Computed values

We ran LAK on r2SCAN geometries on a Zn atom (bonded to 4 O; to 3 O without the defect; 3.78 Å from the defect) at an O vacancy with one H 2.5 Å away (charge -1; as H on metal; the missing O was bonded to 1 Ga and 3 Zn; the metals nearest to the vacant site are Ga at 1.6 Å, Zn at 1.6 Å, Zn at 1.7 Å, Zn at 2.5 Å and Ga at 3.2 Å) in amorphous gallium-zinc oxide (1:5 Ga:Zn) (remark: such values missed their lab check; a learned potential made the glass; metals trap two of the electrons, and in HSE06 such forms are almost never as stable as charge +1) and found that its ⁶⁷Zn NQCC (C_Q) is 42.2 MHz. We ran r2SCAN on a Zn atom (bonded to 4 O at 1.91 to 2.03 Å) (the 2nd highest in coupling of 3 such) in amorphous In-Zn oxide (In:Zn = 1:5) (defect-free, quenched sample 4) (remark: such values missed their lab check; a learned potential made the glass) and found that its ⁶⁷Zn NQCC (C_Q) is -17.7 MHz and its electric-field-gradient (EFG) asymmetry η is 0.23. When a Zn atom (bonded to 4 O; 3.88 Å from the defect) at interstitial H (charge -1; as H on metal; nearest metals Zn at 1.6 Å, Zn at 1.8 Å, Ga at 3.2 Å, Ga at 3.4 Å and Zn at 3.5 Å) in amorphous gallium-zinc oxide (1:2 Ga:Zn) is calculated with r2SCAN (remark: such values missed their lab check; a learned potential made the glass; usually not the lowest form at this charge; includes a lasting rearrangement of the glass; the sign means little, as η is near 1), the ⁶⁷Zn NQCC (C_Q) is 11.5 MHz and the electric-field-gradient (EFG) asymmetry η is 0.94.